- I-42d AgInS2(110) on P-4m2 AlGaAs2(100) [zincblende (110)]: r²SCAN+rVV10 with HSE06 band edges valence offset (film less substrate) -0.822 eV, conduction offset (film less substrate) -1.12 eV
- zircon-type HfSiO4 (101) with a rhombohedral CaCN2 (01-12) overlayer: r²SCAN+rVV10 with HSE06 band edges valence offset (film less substrate) 1.70 eV, conduction offset (film less substrate) -0.737 eV
- P63mc BeO(10-10) on R-3c Ga2O3(10-11): r²SCAN+rVV10 with HSE06 band edges valence offset (film less substrate) 0.330 eV, conduction offset (film less substrate) 5.29 eV
- P-6m2 InSe(0001) on P-3m1 TiS2(0001): r²SCAN+rVV10 with HSE06 band edges valence offset (film less substrate) 0.284 eV, conduction offset (film less substrate) 0.771 eV